Computed values

We ran PET-MAD-S 1.6 (machine-learned potential) on WRh2 [I41/amd] and found that its shear modulus (Hill average) is 132.9 GPa, its Young's modulus (Hill average) is 340.8 GPa, its elastic constant C11 is 380.2 GPa, its elastic constant C12 is 196.6 GPa, its elastic constant C13 is 199.6 GPa and its elastic constant C33 is 394.4 GPa.

We ran MACE-MPA-0 (machine-learned potential) on orthorhombic La3Au2 [Fmmm, no. 69] and found that its shear modulus (Hill average) is 18.12 GPa, its Young's modulus (Hill average) is 48.22 GPa, its elastic constant C11 is 72.36 GPa, its elastic constant C12 is 36.93 GPa, its elastic constant C13 is 34.82 GPa and its elastic constant C33 is 69.21 GPa.

We ran PET-OMat-S (machine-learned potential) on monoclinic InAl4AsSb3P [Cm, no. 8] and found that its shear modulus (Hill average) is 30.09 GPa, its Young's modulus (Hill average) is 75.96 GPa, its highest zone-centre vibration of the computed cell is 391.0 cm⁻¹, its energy of mixing from InAl4AsSb4 and InAl4AsP4 in the Imm2 structure is 27.37 meV/atom, its Poisson's ratio (Hill average) is 0.262 and its Vickers hardness (empirical estimate) is 4.543 GPa.

When tetragonal Ag2CuSnSe4 [I-4, no. 82] is calculated with MACE-MPA-0 (machine-learned potential), the shear modulus (Hill average) is 11.15 GPa, the Young's modulus (Hill average) is 30.91 GPa, the elastic constant C11 is 53.90 GPa, the elastic constant C12 is 43.41 GPa, the elastic constant C13 is 40.37 GPa and the elastic constant C33 is 51.81 GPa.

We ran PET-OMat-S (machine-learned potential) on orthorhombic VWMoGe6 [Fmm2, no. 42] and found that its shear modulus (Hill average) is 116.2 GPa, its Young's modulus (Hill average) is 276.5 GPa, its Poisson's ratio (Hill average) is 0.190, its longitudinal speed of sound in a polycrystal is 5.726 km/s, its transverse speed of sound in a polycrystal is 3.543 km/s and its elastic Debye temperature is 468.8 K.

We ran SevenNet-0 (machine-learned potential) on trigonal Ti6Al2O [P-3m1, no. 164] (remark: doubtful: the cell is unstable against strain in DFT) and found that its shear modulus (Hill average) is 39.74 GPa, its Young's modulus (Hill average) is 108.5 GPa, its elastic constant C11 is 187.7 GPa, its elastic constant C12 is 108.1 GPa, its elastic constant C13 is 100.5 GPa and its elastic constant C33 is 211.7 GPa.

We ran EAM (force field) on hexagonal ZrAu2Al [P63/mmc, no. 194] and found that its shear modulus (Hill average) is 13.75 GPa, its Young's modulus (Hill average) is 39.37 GPa, its elastic constant C11 is 105.3 GPa, its elastic constant C12 is 92.57 GPa, its elastic constant C13 is 76.65 GPa and its elastic constant C33 is 172.1 GPa.

We ran MACE-MPA-0 (machine-learned potential) on monoclinic TaNb4N5 [Cm, no. 8] and found that its shear modulus (Hill average) is 174.3 GPa, its Young's modulus (Hill average) is 457.4 GPa and its Poisson's ratio (Hill average) is 0.312.

We ran MACE-MPA-0 (machine-learned potential) on monoclinic Cu2AgAuGa4O8 [C2/m, no. 12] and found that its shear modulus (Hill average) is 46.88 GPa, its Young's modulus (Hill average) is 125.2 GPa, its highest zone-centre vibration of the computed cell is 599.0 cm⁻¹, its energy of mixing from AgAu3Ga4O8 and Cu3AgGa4O8 in the R-3m structure is 5.323 meV/atom, its Poisson's ratio (Hill average) is 0.335 and its longitudinal speed of sound in a polycrystal is 5.112 km/s.

When monoclinic InAl4P5 [Cm, no. 8] is calculated with PET-OMAD-S+D3(BJ) (machine-learned potential), the shear modulus (Hill average) is 38.86 GPa, the Young's modulus (Hill average) is 101.0 GPa, the Poisson's ratio (Hill average) is 0.299 and the Vickers hardness (empirical estimate) is 5.868 GPa.

We ran SevenNet-l3i5 (machine-learned potential) on monoclinic Cu2HgSiSSe3 [Cm, no. 8] and found that its shear modulus (Hill average) is 20.13 GPa, its Young's modulus (Hill average) is 54.26 GPa, its Poisson's ratio (Hill average) is 0.348, its longitudinal speed of sound in a polycrystal is 3.857 km/s, its transverse speed of sound in a polycrystal is 1.864 km/s and its elastic Debye temperature is 221.3 K.

When tetragonal BeCu2SiTe4 [I-42m, no. 121] is calculated with DFT-PBEsol, the shear modulus (Hill average) is 29.91 GPa, the Young's modulus (Hill average) is 77.24 GPa, the elastic constant C11 is 86.97 GPa, the elastic constant C12 is 47.95 GPa and the elastic constant C13 is 48.69 GPa.

When rhombohedral Cs3RbSc4S8 [R3m, no. 160] is calculated with MACE-MPA-0 (machine-learned potential), the shear modulus (Hill average) is 25.63 GPa, the Young's modulus (Hill average) is 64.90 GPa, the elastic constant C11 is 79.01 GPa, the elastic constant C12 is 29.44 GPa, the elastic constant C13 is 23.01 GPa and the elastic constant C33 is 109.6 GPa.

We ran PET-MAD-S 1.6 (machine-learned potential) on hexagonal Ti2CSb [P63/mmc, no. 194] and found that its shear modulus (Hill average) is 73.50 GPa, its Young's modulus (Hill average) is 184.0 GPa, its elastic constant C11 is 203.5 GPa, its elastic constant C12 is 77.38 GPa, its elastic constant C13 is 65.16 GPa and its elastic constant C33 is 300.7 GPa.

We ran PET-OMat-S (machine-learned potential) on trigonal Cs2NaFeH6 [P-3m1, no. 164] and found that its shear modulus (Hill average) is 9.08 GPa, its Young's modulus (Hill average) is 22.33 GPa, its elastic constant C11 is 26.49 GPa, its elastic constant C12 is 9.18 GPa, its elastic constant C13 is 0.51 GPa and its elastic constant C33 is 52.41 GPa.

When orthorhombic Pt3Ni5 [Cmmm, no. 65] is calculated with EAM (force field), the shear modulus (Hill average) is 58.81 GPa, the Young's modulus (Hill average) is 161.2 GPa, the Poisson's ratio (Hill average) is 0.370, the longitudinal speed of sound in a polycrystal is 4.331 km/s, the transverse speed of sound in a polycrystal is 1.967 km/s and the elastic Debye temperature is 288.4 K.